Simulation summary

1. B3 aluminium arsenide, +3% strain applied along the [110] axis: DFT (LDA) calculated band gap 1.11 eV [expt.: unstrained AlAs (F-43m): band gap = 2.2 eV (298 K)]
2. Al2ScN3 (I-4m2), -1.5% strain along the [110] axis, no transverse cell relaxation: DFT-r2SCAN calculated band gap 2.91 eV
3. sphalerite-type cadmium(II) telluride: HSE06@PBE calculated band gap 1.46 eV [expt.: band gap = 1.5 eV (sphalerite, at Γ)]
4. rock-salt NaCl: HSE06@PBE calculated band gap 6.46 eV [expt.: band gap = 9.0 eV (approximate value)]
5. B20 osmium monosilicide: DFT-PBEsol calculated band gap 0.50 eV [expt.: band gap = 0.34 eV (cubic FeSi type, 300 K)]
6. Ta3V (Fm-3m): DFT-PBE calculated band gap 0.00 eV
7. zinc-blende cadmium(II) sulfide (F-43m): DFT-r2SCAN calculated band gap 1.52 eV [expt.: band gap = 2.42 eV (sphalerite, 298 K)]
8. CdMgS2 (P3m1): DFT (LDA) calculated band gap 1.87 eV
9. Cu2BaS2 (I4/mmm): PBE0 calculated band gap 2.14 eV [expt.: Cu2BaS2 (α, Pnma): band gap = 2.3 eV]
10. CuNa2KO2 (I4mm), under 8 GPa: DFT-HSE06 calculated band gap 3.50 eV
11. aurous sulfide (Pn-3m): DFT-r2SCAN calculated band gap 2.44 eV
12. antifluorite lithium sulphide, -2% strain applied along the [111] axis: DFT-r2SCAN calculated band gap 3.79 eV
13. 2H-aluminium nitride, +1.2% strain applied along the [1-100] axis: DFT-r2SCAN calculated band gap 4.84 eV [expt.: unstrained AlN (wurtzite, P63mc): band gap = 6.0 eV (300 K)]
14. TaGe (P63/mmc): optB88-vdW calculated band gap 0.00 eV
15. ordered Mg0.5Zn0.5Se (P3m1): LDA (VWN) calculated band gap 1.45 eV
16. wurtzite boron nitride: DFT-HSE06 calculated band gap 6.54 eV [expt.: BN (hexagonal, P63/mmc): band gap = 5.8 eV (298 K)]
17. rock-salt SrO (Fm-3m): DFT-PBE calculated band gap 3.28 eV [expt.: band gap = 5.8 eV]
18. calcium carbodiimide (R-3m), under 5 GPa: GLLB-SC calculated band gap 6.63 eV
19. zinc-blende ZnTe: GW (G0W0 from PBEsol) calculated band gap 2.24 eV [expt.: band gap = 2.25 eV (sphalerite, at Γ)]
20. antifluorite Na2Se (Fm-3m), at 1 GPa: DFT (LDA) calculated band gap 2.14 eV
21. PbSr (Cmcm): LAK calculated band gap 0.00 eV
22. β-trilithium nitride: GLLB-SC calculated band gap 3.48 eV [expt.: Li3N (P6/mmm): band gap = 2.2 eV (300 K)]
23. zinc-blende beryllium sulphide (F-43m), -1.5% strain applied along the [111] axis: r²SCAN0 calculated band gap 4.89 eV [expt.: unstrained BeS (F-43m): band gap = 5.5 eV]
24. AgCd (Pm-3m), +2.4% uniaxial strain along [111]: rev-vdW-DF2 calculated band gap 0.00 eV [expt.: unstrained AgCd (Pm-3m): band gap = 0 eV (metallic, no gap)]
25. Hf4CN3 (Pm-3m): revPBE calculated band gap 0.00 eV
26. zinc-blende gallium(III) phosphide (F-43m), ε_biax = -3% in the (111) plane: DFT-HSE06 calculated band gap 1.92 eV [expt.: unstrained GaP (sphalerite, F-43m): band gap = 2.24 eV (298 K)]
27. HgY (Pm-3m): DFT (LDA) calculated band gap 0.00 eV
28. rock-salt titanium mononitride (Fm-3m), +3.6% strain along the [001] axis, no transverse cell relaxation: DFT-r2SCAN calculated band gap 0.00 eV [expt.: unstrained TiN (rock-salt (B1), Fm-3m): band gap = 0 eV (a metal, no gap)]
29. alpha-MgH2 (P42/mnm): DFT-PBEsol calculated band gap 3.47 eV
30. ordered Ta0.5Nb0.5W (F-43m): DFT-PBE calculated band gap 0.00 eV
31. Sn2Ge (Fm-3m): DFT-PBEsol calculated band gap 0.00 eV
32. tetragonal calcium acetylide: PBEsol+D3 calculated band gap 0.89 eV